Simulation summary

Q: What does r2SCAN ΔSCF on HSE06 geometries give for an O atom (bonded to 1 H at 0.97 Å and 1 Ga at 1.88 Å with an angle of 107°; bonded to the added H; 6.2 Å into the amorphous InGa3Zn2O8 from the interface) at an O vacancy with added 2 H (charge +4; 6.2 Å into the amorphous InGa3Zn2O8 from the interface) in a stack of amorphous HfO2/amorphous InGa3Zn2O8 heterostructure (remark: atoms' shifts narrowly missed their lab check; one small model of the interface; includes a wider rearrangement of the stack; atoms move off their sites; the passivant doesn't stay bonded at the defect)?
A: The core-level shift (CLS) of O 1s from its mean binding energy inside the pristine (defect-free) amorphous InGa3Zn2O8 is 1.21 eV.

Q: What does HSE give for interstitial H near the interface of amorphous Al2O3 on amorphous Si3N4 (1.1 Å into the amorphous Si3N4 from interface 2, bonded to 1 O at charge +1, bonded to 1 Al + 1 Si at charge -1) (remark: one site in one model)?
A: The M_tot (spin) for charge state 0 is 1 Bohr magnetons, the length of the shortest bond formed by the H atom, with Al, charge state 0 is 1.640 angstrom, the IAO partial charge on H (charge state 0) is -0.27 e and the largest Hirshfeld-projected spin on any one atom, an N atom, charge state 0 is 0.50 Bohr magnetons.

Q: What does rev-vdW-DF2 give for Pd in place of one Si atom in the top plane of the Si-terminated NiSi2(111) surface?
A: The z(Pd) − z(top atoms of clean surface) is -0.01 angstrom, the deviation of the palladium atom from the regular lattice position is 0.01 angstrom, the Pd–Ni NN distance is 2.49 angstrom, the Pd–Si NN distance is 2.54 angstrom, the net charge on palladium (Bader partitioning) is -0.36 e and the largest atomic displacement in the host lattice is 0.17 angstrom.

Task: estimate the r²SCAN result for an O atom (bonded to 1 In and 2 Ga; 3.36 Å from the defect) at an O vacancy (charge +2; the missing O was bonded to 1 In and 2 Ga; nearest metals In at 2.3 Å, Ga at 2.3 Å, Ga at 2.4 Å, In at 2.9 Å and In at 3.4 Å) in amorphous phase of In-Ga-Zn-O with 3:2:1 cation stoichiometry (remark: such values missed their lab check; a learned potential made the glass; includes a lasting rearrangement of the glass).
Answer: ¹⁷O QCC (C_Q) 5.54 MHz and quadrupolar asymmetry 0.54

Q: What does HSE give for the V(O)–Sc(Mg) pair in cubic magnesia in Fm-3m, #225 (charge 0, spin 1/2, about C2v symmetry, nucleus: Mg with 5 O at 2.07 to 2.14 Å, 2.93 Å from the atom with the most spin, mean of 2 alike) (remark: the isotropic part lacks core polarization)?
A: The ²⁵Mg HFC principal component A_ii (smallest in magnitude) is -19.2 MHz, the principal value of A(²⁵Mg) with the second-largest magnitude is -19.2 MHz and the largest-magnitude ²⁵Mg A-tensor eigenvalue is -23.6 MHz.

Q: What does r2SCAN+rVV10 give for hydroxylated monoclinic HfO2(001) (7.6 bridging OH per nm²) with adsorbed HCOOH (undissociated, 0.95 molecules/nm²) (remark: not checked against measurements; at best metastable, as a reacted form is lower in r2SCAN+rVV10)?
A: The E_ads (negative for stable adsorption) is -1.29 eV.

Q: What does r²SCAN give for an O atom (bonded to 1 In, 1 Ga and 1 Zn; 3.35 Å from the defect) at an O vacancy holding one H (charge +1; as H on metal; the missing O was bonded to 2 In, 1 Ga and 1 Zn; nearest metals Ga at 1.9 Å, In at 2.3 Å, Zn at 2.5 Å, In at 2.7 Å and In at 3.9 Å) in amorphous phase of In-Ga-Zn-O with 4:1:1 cation stoichiometry (remark: such values missed their lab check; a learned potential made the glass)?
A: The ¹⁷O QCC (C_Q) is 5.83 MHz and the quadrupolar asymmetry is 0.35.

Q: What does r²SCAN give for V(As) in zinc blende aluminium arsenide in F-43m, #216 (total spin moment of 1 μB in the +2 charge state and 0 μB in the +1 charge state) (remark: one charge is never the lowest (negative U); other motions may carry the capture; from an extrapolated curve; such barriers missed their lab check, and real ones can be far lower)?
A: The Marcus electron-capture barrier, q = +2 is 0.58 eV.